Simulation summary

- oxygen vacancy occupied by one hydrogen atom in amorphous InGaZnO$_4$ (quench rate 3 K/ps), charge 0, with H bonded to In at 1.77 Å, Ga at 1.94 Å, and 2.30 Å from the nearest O: r2SCAN (remark: a learned potential made the glass) net Bader charge of H -0.44 e
- Si adatom on the terminating Si layer of C49-structured ZrSi$_2$(021), ideal cut: r2SCAN (remark: this method missed its lab check on pure metals' adatoms; a lower path may exist; another, rearranged cut of this plane is lower; this ideal face wouldn't be stable in equilibrium) migration energy perpendicular to [100] 1.48 eV
- Cu substituting for Ir at the Σ3 (111)[1-10] symmetric tilt grain boundary in CsCl-type IrAl, most stable site, one solute atom per 0.62 nm²: r2SCAN nearest Al neighbour distance from the Cu solute 2.44 Å, nearest Ir neighbour distance from the Cu solute 2.54 Å, Bader charge on the Cu solute atom -0.76 e, V$_{Vor}$(Cu solute) 14.1 Å^3
- Rh (#225), Ar bound to a monovacancy, Ar next to 12 Rh: r2SCAN (remark: not checked against measurements; the small cell strains the interstitial, raising its energy) binding energy of interstitial argon to the vacancy excluding ZPE (positive for attraction) 7.17 eV, E$_b$ of interstitial Ar to the vacancy (with ZPE, E$_b$ > 0 for attraction) 7.21 eV
- an O vacancy near the interface of SiO2 on Si(110), 2.6 Å into the amorphous SiO2 from interface 2, at a site bonded to 2 Si, Fermi level at the VBM of Si, against O2 molecules: r2SCAN (remark: one site in one model; probably a metastable form; not checked against measurements) defect formation energy in charge state +2 6.40 eV, defect formation energy in charge state +1 7.02 eV
- wurtzite GaN alloyed with Sc at 16.7% of the cation sites, (0001) film at -1% biaxial strain, one quasi-random Ga40Sc8N48 cell, uniform polarization reversal through the layered hexagonal structure: r2SCAN (remark: not checked against measurements) ferroelectric switching barrier 498.9 meV per formula unit, end-point energy difference of the switching path (final minus initial) at fixed dopant arrangement 0.5 meV per formula unit
- electron-impact dissociative attachment of TaH$_3$ gas forming TaH$_2$ and H⁻: CCSD(T)//ωB97X-D3(BJ) (remark: not checked against measurements; a ground state's spin is unsure) thermodynamic threshold (T = 0 K) 2.48 eV
- hydroxylated wurtzite ZnO(0001), with 5.6 bridging OH per nm², after replacing 1.8 OH per nm² by Cl, removal of one surface atom as ZnCl2(g), 1.08 nm² cell: RPBE//r2SCAN+rVV10 (remark: not checked against measurements; a rebuilt layer, which a real surface needn't reach; an upper bound; the polar slab has an unscreened field) lowest removal energy found among the sites, with any ligands supplied by the surface 2.93 eV
- surface decomposition of COH* to CO* + H* on the Si termination of TiSi$_2$(111) in the C54 phase: harmonic transition-state theory on optB88-vdW//rev-vdW-DF2 (remark: the same calculation in rev-vdW-DF2 missed its lab check on barriers) log10 of the forward rate constant in s⁻¹ at 200 °C 8.1, log10 of the forward rate constant in s⁻¹ at 300 °C 8.9, log10 of the forward rate constant in s⁻¹ at 400 °C 9.5, log₁₀(k_−1/s⁻¹), reverse step, per site with θ = 1 for each reacting adsorbate, T = 300 °C -2.4
- amorphous Si$_3$N$_4$ bearing 4.3 NH$_2$ groups and 4.3 NH groups per square nanometer, surface Si atom (bonded to 4 N; 3.6 Å below the adsorbate-free surface's top heavy atom) beside intact adsorbed Ti(NMe2)4, coverage 0.86 per nm²: r2SCAN+rVV10 (remark: one small patch, and a learned potential made the glass; the surface is metastable, as it has a lower form; partly dissociated, with a bond stretched by over 18%; a bond of the surface opens) minimum Si–N bond length 1.73 Å, largest bonded Si–N distance 1.77 Å
- AlN(0001) surface terminated by NH$_2$ on three quarters of the top Al and by NH$_3$ on the remaining quarter, reaction N-H* + Hf(OtBu)4 → N-Hf(OtBu)3* + tBuOH (Hf(OtBu)4 = tetrakis(tert-butoxo)hafnium), 1.00 nm² cell: rev-vdW-DF2//r2SCAN+rVV10 (remark: r2SCAN+rVV10 missed its lab check on barriers; crowded by its periodic images; the polar slab has an unscreened field) E$_a$ from the adsorbed state 1.34 eV, saddle-point energy relative to the isolated reactants 0.34 eV
- gaseous MoF6: PBE0-D3(BJ) dipole moment 0.00 D, E$_{HOMO}$ -12.72 eV, calculated E$_{LUMO}$ − E$_{HOMO}$ 7.16 eV, E$_{ZPVE}$ 38.1 kJ/mol, standard-state entropy at 298 K 349 J/(mol K), harmonic wavenumber of the strongest infrared band 747 cm⁻¹
- H atom transfer from adsorbed CH$_3$OH to the Si-terminated CoSi$_2$(111) surface, leaving CH$_2$OH*: optB88-vdW//rev-vdW-DF2 (remark: not checked against measurements) reaction energy at infinite separation of the adsorbed species 0.20 eV
- single interstitial Ru atom in a-Ru$_{72}$B$_{28}$, relaxed from the largest voids, mean over sites: r2SCAN (remark: a learned potential made the glass) Bader charge of Ru at its equilibrium site 0.01 e, Bader volume of Ru at its equilibrium site 13.4 Å^3, magnetic moment of Ru at rest 0.0 μB, d$_{min}$(Ru–X) at rest, X = any neighbouring atom 2.18 Å
- Y vacancy on Al/Y-terminated C15 Al2Y(110), ideal cut, lowest-energy termination: PBEsol (remark: the same calculation in r2SCAN missed its lab check on pure metals' adatoms; this ideal face wouldn't be stable in equilibrium) E$_m$ (∥ [-110]) 0.77 eV, ΔE$_f$ + ΔE$_m$ for diffusive transport along [-110], stoichiometric crystal at 300 °C 1.29 eV
- reaction SiFClI$_2$⁺(g) → SiFClI(g) + I⁺(g): ωB97M-V//ωB97X-D3(BJ) (remark: not checked against measurements) dissociation energy at 0 K 3.77 eV